Calculated properties

[PBE with harmonic transition-state theory and trapping] H in vacancy-containing W (c_vac = 8 ppm, T = 475 °C): log10 of the apparent diffusion coefficient in m²/s = -12.18
[PBE with harmonic transition-state theory and trapping] H in W containing 8 ppm Nb at 280 °C: log10 of the apparent diffusion coefficient in m²/s = -8.491, common logarithm of the permeability in mol/(m s √Pa) = -17.87
[PBE with harmonic transition-state theory and trapping] H in W containing 100 ppm Hf at 315 °C: log10 of the apparent diffusion coefficient in m²/s = -8.405, common logarithm of the permeability in mol/(m s √Pa) = -17.25
[PBE with harmonic transition-state theory and trapping] H in Al containing 2000 ppm Y at 150 °C: log10 of the apparent diffusion coefficient in m²/s = -9.378
[PBE with harmonic transition-state theory and trapping] hydrogen in copper with 1000 ppm of titanium at +1.5 GPa and 170°C (remark: positive pressure is hydrostatic tension): log10 of the apparent diffusion coefficient in m²/s = -10.45
[PBE with harmonic transition-state theory and trapping] H in Ir with 100 ppm Pd at 480 °C and −0.6 GPa (remark: positive pressure is hydrostatic tension): log10 of the apparent diffusion coefficient in m²/s = -9.875
[PBE with harmonic transition-state theory and trapping] hydrogen in rhodium with 25 ppm of iridium at −1 GPa and 150°C (remark: positive pressure is hydrostatic tension): log10 of the apparent diffusion coefficient in m²/s = -12.18
[PBE with harmonic transition-state theory and trapping] deuterium in iridium containing 10 ppm titanium at 500 °C and +1.2 GPa (remark: positive pressure is hydrostatic tension): log10 of the apparent diffusion coefficient in m²/s = -9.732